Simulation summary

Crystal; Symmetry; System; Functional; net magnetic moment μ [μB per atom]
TaRhCo4; F-43m; -; GGA-PBEsol; 0.91
Cr₂PdTe₆; P3̄1m; +1% [112̄0] uniaxial strain; HSE06; 0.57
CsKMoOF₅; Imm2; -1% (010) biaxial strain; GGA-PBEsol; 0.11
Hf₂Co₆B; Fm3̄m; -0.75% (001) biaxial strain; GGA-PBEsol; 0.19
Fe5CoRh2; I4/mmm; -2.25% biaxial strain in the (001) plane, other dimensions held; LDA; 2.06
LuVPO; Pmma; +1% (100) biaxial strain; r²SCAN; 0.00
FeCo₂Rh; I4̄m2; -; LDA; 1.15
Pt₂NiAgCo₈; P2/m; -2% [010] uniaxial strain; HSE06; 1.52